r²SCAN + T-matrix and Boltzmann transport run on silicon, K at an interstitial site, charge state +1, free-carrier scattering neglected, defect concentration 1 × 10²⁰ cm⁻³ (remark: this method missed its lab check on dopants that give free carriers) finished: LTC at room temperature with the defect modelled as massless and altering only the interatomic force constants = 105 W/m·K
scalar-relativistic MP2 run on two-atom system of uncharged Rb and Rh in free space, lowest state found, E(AB) − E(A) − E(B) (remark: not checked against measurements; far from CCSD(T), as second order isn't enough) finished: pair interaction energy at an interatomic distance of 1.5 Å = 15.28 eV, pair interaction energy at an interatomic distance of 1.6 Å = 8.194 eV, pair interaction energy at an interatomic distance of 1.8 Å = 1.002 eV, pair interaction energy at an interatomic distance of 2 Å = -1.477 eV
r2SCAN run on C_Si substitutional defect at the coincidence-site interface of tetragonal-phase MoSi₂(110) and Ti-terminated TiN(111), energetically preferred site, 0.71 nm² of interface per solute atom, 4:9 surface cells matched at 0.1°, mismatch strain of 0.9% and 0.6% taken up by TiN (remark: an idealized interface, with no sites tried inside the TiN) finished: nearest Si neighbour distance from the C solute = 1.89 angstrom, nearest Ti neighbour distance from the C solute = 2.17 angstrom, nearest Mo neighbour distance from the C solute = 2.38 angstrom, Bader charge of solute C = -1.97 e, Voronoi cell volume of the C solute = 12.4 Å³
r²SCAN + transition-state theory with r²SCAN vibrations run on rhodium silicide (Rh₂Si) (Pnma), at stoichiometry (remark: this method missed its lab check on diffusion in compounds; a lower path may exist) finished: E_a(D_f.u., ∥ b, 300 °C) for net transport of whole formula units, non-tracer = 3.81 eV, base-10 logarithm of the formula-unit diffusion coefficient for net, non-tracer transport along [010], in cm²/s, at 100 °C = -51.5, base-10 logarithm of the formula-unit diffusion coefficient for net, non-tracer transport along [010], in cm²/s, at 300 °C = -33.5, base-10 logarithm of the formula-unit diffusion coefficient for net, non-tracer transport along [010], in cm²/s, at 400 °C = -28.5, D_0 for net transport of whole formula units (not tracer), ∥ b = 1 cm²/s, ΔV* of the net-transport diffusivity of whole formula units (not tracer), along b = 1.25 atomic volumes
one-shot HSE06 on r²SCAN+rVV10 orbitals and geometries run on freestanding Hf₀.₅Zr₀.₅O₂ membrane with (111) faces and 5 cation layers, derived from the monoclinic P21/c polymorph, alternating planes of hafnium and zirconium, subjected to a biaxial strain of -3%, pristine surfaces (remark: not checked against measurements; the k-mesh can miss a band edge) finished: IE (higher-E_vac face) = 8.07 eV, lower of the two faces' vacuum levels minus the valence band edge energy = 8.03 eV, depth of the conduction band minimum below the higher of the two surface vacuum levels = 2.26 eV, electron affinity (EA) on the lower-vacuum-level side = 2.22 eV, calculated E_gap (counting any surface states) = 5.8 eV
PBEsol on rescaled r²SCAN geometries run on cobalt disilicide (Fm-3m), suspended (110)-oriented film, 0.75 nm in thickness,, 4-layer slab at 300 K, current in the [001] direction (remark: not checked against measurements) finished: ballistic electrical conductance per unit width with a rigid -0.2 eV shift of the Fermi level = 6.64 G₀/nm, ballistic electrical conductance per unit width with a rigid -0.1 eV shift of the Fermi level = 6.34 G₀/nm, ballistic electrical conductance per unit width with a rigid +0.1 eV shift of the Fermi level = 7.00 G₀/nm, ballistic electrical conductance per unit width with a rigid +0.2 eV shift of the Fermi level = 6.51 G₀/nm
r2SCAN run on amorphous InGaZnO4, Ga atom (bonded to 4 O; 3.49 Å from the defect) at an O vacancy holding one H (charge +1; as H on metal; the missing O was bonded to 1 In, 1 Ga and 1 Zn; nearest metals Ga at 1.8 Å, Zn at 2.1 Å, In at 2.4 Å, Zn at 3.0 Å and Ga at 3.5 Å) (remark: such values missed their lab check; a learned potential made the glass; includes a lasting rearrangement of the glass) finished: ⁷¹Ga quadrupolar coupling constant C_Q = -14.7 MHz, electric field gradient asymmetry parameter = 0.76
LAK on r²SCAN geometries run on amorphous Ga-Zn-O with Ga:Zn = 2:1, O atom (bonded to 2 Ga and 1 Zn; 3.95 Å from the defect) at interstitial H (charge +1; as a hydroxyl; nearest metals Zn at 2.2 Å, Zn at 2.4 Å, Zn at 2.5 Å, Ga at 2.7 Å and Zn at 2.9 Å) (remark: such values missed their lab check; a learned potential made the glass) finished: ¹⁷O quadrupole coupling C_Q (eQV_zz/h) = 5.31 MHz